Computed values

According to r²SCAN+rVV10, Sn-substituted Pca2₁ ZrO₂, 6.25% of cation sites ((001) layer under equibiaxial strain of +2%, one Zr₃₀Sn₂O₆₄ special quasi-random cell, domain-wall-free switching through Pbcm with oxygen displaced across the cation layers) has a volume per cation site (at the transition state) of 33.68 Å³ and a calculated band gap (at the transition state) of 3.82 eV.
At the r²SCAN+rVV10 level, zinc blende ZnO with Al on 4.17% of the cation sites and compensating vacancies on 2.08% of the cation sites (stress-free, one quasi-random Zn45Al2O48 cell) shows a volume per cation site of 23.21 Å³.
At the r²SCAN+rVV10 level, polar orthorhombic (Pca21) Hf0.5Zr0.5O2 with Sr on 6.25% of the cation sites and Ta on 12.5% of the cation sites (stress-free, one quasi-random Hf13Zr13Ta4Sr2O64 cell, uniform polarization reversal through the tetragonal structure) shows a volume per cation site (at the transition state) of 33.92 Å³ and a calculated band gap (at the transition state) of 4.11 eV.
According to r²SCAN+rVV10, orthorhombic Hf₀.₅Zr₀.₅O₂ (space group Pbca, antipolar) (film constrained in plane to the (011) net of the polar phase, biaxially strained by +2%, own lowest-energy orientation, alloy modeled by one Hf₁₆Zr₁₆O₆₄ SQS) has a volume per cation site of 34.12 Å³ and a mean in-plane stress (positive if tensile) of 9.0 GPa.
According to r²SCAN+rVV10, zinc blende AlN with Li on 4.17% of the cation sites and Ta on 4.17% of the cation sites (stress-free, one quasi-random Al44Li2Ta2N48 cell) has a volume per cation site of 21.20 Å³.
According to r²SCAN+rVV10, sphalerite-type BeO with Zn occupying 41.7% of the cation sublattice (stress-free, Be₂₈Zn₂₀O₄₈ SQS supercell, one configuration) has a volume per cation site of 17.24 Å³.
According to r²SCAN+rVV10, Zn-doped monoclinic Hf₀.₅Zr₀.₅O₂ (P21/c) with Zn on 3.12% of cation sites and charge-compensating vacancies on 1.56% of O sites (film constrained in plane to the (111) net of the polar phase, biaxially strained by +2%, own lowest-energy orientation, alloy modeled by one Zr₁₆Hf₁₅ZnO₆₃ SQS) has a volume per cation site of 33.58 Å³ and a mean in-plane stress (positive if tensile) of -1.6 GPa.
At the r²SCAN+rVV10 level, Hf₀.₂₅Zr₀.₇₅O₂:Ba (Pca2₁, 3.12% cation-site substitution, 1.56% of O sites vacant for charge balance) (no applied stress, Zr₂₄Hf₇BaO₆₃ quasirandom supercell (one configuration), homogeneous reversal via polar-spacer layer interchange) shows a volume per cation site (at the transition state) of 34.23 Å³ and a calculated band gap (at the transition state) of 4.27 eV.